Calculated properties

Calculations on H₂O adsorbed on aminated monoclinic HfO₂ (001) with surface densities of 3.8 bridging NH₂ and 3.8 bridging OH per nm² (coverage 0.95 per nm², intact) with RPA@PBEsol//r2SCAN+rVV10 (remark: not checked against measurements; the surface is metastable, as it has a lower form; at best metastable, as a reacted form is lower in r2SCAN+rVV10) yield an energy of adsorption, negative when adsorption is favorable of -0.72 eV.
With rev-vdW-DF2, we obtain for TiBr4 adsorbed on bare Ru(0001) (coverage 0.99 per nm², intact) (remark: the same calculation in r2SCAN+rVV10 missed its lab check; partly dissociated, with a bond stretched by over 18%) an energy of adsorption, negative when adsorption is favorable of -3.90 eV.